We ran DFT-PBEsol on Cl-for-Si substitution at the Σ5 (210)[001] STGB of fluorite NiSi2 (one solute atom per 1.30 nm²) (remark: not checked against measurements) and found that its solute segregation energy to the energetically preferred site from a substitutional site in bulk NiSi2 (negative if bound) is -1.62 eV.